First-principles data

Hf1 Mo1 O8 W1 (P3m1, #156) by PBE0-1/3 (remark: doubtful: it includes the strain energy of another functional's geometry) → HfW2O8–HfMo2O8 mixing energy (P-3m1 endmembers as reference) 0.240 meV atom⁻¹